Computed values

Task: estimate the r²SCAN+rVV10 result for a Cl atom (in Cl3Hf; bonded to Hf; one of 3 alike) of the adsorbed product of the step O-H* + HfCl4 → O-HfCl3* + HCl on Ge(100)-2×1 surface saturated with H–Ge–Ge–OH dimers, all oriented the same way within a row (surface coverage 0.78 nm⁻²) (remark: the product may have lower forms).
Answer: internuclear distance of the chlorine-hafnium bond 2.42 Å and vertical offset Δz from the highest non-H atom of the pre-adsorption surface -0.2 Å

Task: estimate the r²SCAN+rVV10 result for a Cl atom (in Cl3Hf; bonded to Hf; one of 3 alike) of reacted HfCl4 (split into Cl3FHf (with F from the slab, on F) and Cl (on Si)) on Si(111) slab with every first-layer Si singly terminated by F (surface coverage 0.87 nm⁻²) (remark: an idealized termination; other products may be lower).
Answer: internuclear distance of the chlorine-hafnium bond 2.31 Å and vertical offset Δz from the highest non-H atom of the pre-adsorption surface 2.5 Å

Q: What does r²SCAN+rVV10 give for a Cl atom (bonded to Hf, and to Ir of the surface; one of 3 alike) of intact adsorbed HfCl4 on bare Ir(111) surface (surface coverage 0.98 nm⁻²)?
A: The internuclear distance of the chlorine-hafnium bond is 2.51 Å, the Cl–Ir bond length to the surface is 2.46 Å and the vertical offset Δz from the highest non-H atom of the pre-adsorption surface is 2.5 Å.

Task: estimate the r²SCAN+rVV10 result for a Cl atom (bonded to Hf) of intact adsorbed HfCl4 on bare NiSi(010), in the setting Pnma, whose b is the shortest axis (coverage 0.89 per nm²) (remark: the thin slab distorts; the surface is metastable, as it has a lower form).
Answer: internuclear distance of the chlorine-hafnium bond 2.33 Å and vertical offset Δz from the highest non-H atom of the pre-adsorption surface 3.4 Å

Q: What does r²SCAN+rVV10 give for a Cl atom (bonded to Hf, and to Al of the surface; one of 2 alike) of intact adsorbed HfCl4 on AlN(0001) with 3/4 ML of F (1 ML = one per top-layer Al atom) (surface coverage 1.00 nm⁻²) (remark: the slab has an unscreened polarization field; a bond of the surface opens)?
A: The internuclear distance of the chlorine-hafnium bond is 2.58 Å, the Cl–Al bond length to the surface is 2.30 Å and the vertical offset Δz from the highest non-H atom of the pre-adsorption surface is 0.6 Å.

Task: estimate the r²SCAN+rVV10 result for a surface Cl atom (bonded to Hf; level with the surface's top heavy atom; one of 3 alike) of chlorinated monoclinic HfO2(-111), with 2.3 terminal Cl and 6.9 bridging Cl per nm².
Answer: internuclear distance of the chlorine-hafnium bond 2.42 Å

Q: What does r²SCAN+rVV10 give for a Cl atom (bonded to Hf; one of 2 alike) of intact adsorbed HfCl4 on hydroxylated (-111) face of monoclinic-phase ZrO2 bearing 4.5 bridging OH groups per square nanometer (surface coverage 0.75 nm⁻²) (remark: a bond of the surface opens)?
A: The internuclear distance of the chlorine-hafnium bond is 2.37 Å and the vertical offset Δz from the highest non-H atom of the pre-adsorption surface is 3.6 Å.

Task: estimate the r²SCAN+rVV10 result for a Cl atom (in Cl3Hf; bonded to Hf) of the adsorbed product of the step HfCl4 → HfCl3* + Cl* on bare W(110) surface (surface coverage 0.88 nm⁻²) (remark: the product may have lower forms).
Answer: internuclear distance of the chlorine-hafnium bond 2.34 Å and vertical offset Δz from the highest non-H atom of the pre-adsorption surface 4.1 Å

Task: estimate the r²SCAN+rVV10 result for a Cl atom (in Cl3Hf; bonded to Hf) of the adsorbed product of the step HfCl4 → HfCl3* + Cl* on bare Mo(110) surface (surface coverage 0.89 nm⁻²) (remark: the product may have lower forms).
Answer: internuclear distance of the chlorine-hafnium bond 2.34 Å and vertical offset Δz from the highest non-H atom of the pre-adsorption surface 4.0 Å

Task: estimate the r²SCAN+rVV10 result for a Cl atom (bonded to Hf, and to Zn of the surface) of intact adsorbed HfCl4 on bare amorphous InGaZnO4 substrate (surface coverage 0.86 nm⁻²) (remark: one small patch, and a learned potential made the glass).
Answer: internuclear distance of the chlorine-hafnium bond 2.54 Å, Cl–Zn bond length to the surface 2.30 Å and vertical offset Δz from the highest non-H atom of the pre-adsorption surface 0.6 Å

Task: estimate the r²SCAN+rVV10 result for a Cl atom (in Cl3Hf; bonded to Hf; one of 3 alike) of the adsorbed product of the step O-H* + HfCl4 → O-HfCl3* + HCl on β-Si3N4 (0001) facet functionalized with OH at 6.0/nm² and NH at 6.0/nm² (surface coverage 0.67 nm⁻²) (remark: the surface is metastable, as it has a lower form; the product may have lower forms).
Answer: internuclear distance of the chlorine-hafnium bond 2.32 Å and vertical offset Δz from the highest non-H atom of the pre-adsorption surface 2.7 Å

Q: What does r²SCAN+rVV10 give for a Cl atom (in C10H10ClHf; bonded to Hf; accepting 2 H bonds from O) of the adsorbed product of the step O-H* + HfCp2Cl2 → O-Hf(C5H5)2Cl* + HCl on α-cristobalite SiO2(101) with 4.9 Q³ silanols/nm² (surface coverage 0.61 nm⁻²) (remark: the product may have lower forms)?
A: The internuclear distance of the chlorine-hafnium bond is 2.47 Å, the smallest hydrogen–acceptor separation in hydrogen bonds donated to this atom by oxygen is 2.21 Å and the vertical offset Δz from the highest non-H atom of the pre-adsorption surface is 2.1 Å.

Task: estimate the r²SCAN+rVV10 result for a Cl atom (in Cl3Hf; bonded to Hf, and to Zn of the surface; one of 2 alike) of the adsorbed product of the step HfCl4 → HfCl3* + Cl* on clean (10-10) surface of wurtzite ZnO (surface coverage 0.75 nm⁻²) (remark: the product may have lower forms).
Answer: internuclear distance of the chlorine-hafnium bond 2.50 Å, Cl–Zn bond length to the surface 2.38 Å and vertical offset Δz from the highest non-H atom of the pre-adsorption surface 2.1 Å

Q: What does r²SCAN+rVV10 give for a Cl atom (in Cl3Hf; bonded to Hf, and to Ru of the surface) of reacted HfCl4 (split into Cl3Hf (on Al and Ru) and Cl (on Al and Ru)) on pristine RuAl (110) facet (surface coverage 1.00 nm⁻²) (remark: other products may be lower)?
A: The internuclear distance of the chlorine-hafnium bond is 2.42 Å, the Cl–Ru bond length to the surface is 2.49 Å and the vertical offset Δz from the highest non-H atom of the pre-adsorption surface is 2.6 Å.

Q: What does r²SCAN+rVV10 give for a Cl atom (in Cl2HHfO; bonded to Hf; accepting an H bond from O; one of 2 alike) of the adsorbed product of the step O-HfCl3* + H2O → O-HfCl2(OH)* + HCl (earlier: HfCl4 binds at O-H and loses Cl as HCl) on am-Ta2O5 with a surface OH concentration of 4.7 per nm² (surface coverage 0.79 nm⁻²) (remark: one small patch, and a learned potential made the glass; the surface is metastable, as it has a lower form; the product may have lower forms)?
A: The internuclear distance of the chlorine-hafnium bond is 2.47 Å, the hydrogen-bond distance to the H of the donor O–H group is 2.41 Å and the vertical offset Δz from the highest non-H atom of the pre-adsorption surface is 0.4 Å.